Hg₃STe₂ (space group P3m1); HSE12s+SOC (remark: doubtful: the k-points may have missed a band edge, or a crossing of bands); calculated band gap 0.36 eV
RuAu3 (space group Cmmm); HSE06; calculated band gap 0.00 eV
Sb₆S₃Se₂Te₄ (space group Cm), 1.5 GPa; HSE06+D3(BJ); calculated band gap 0.33 eV
AuCs₂As (space group Cmcm), 8 GPa; rSCAN; calculated band gap 0.66 eV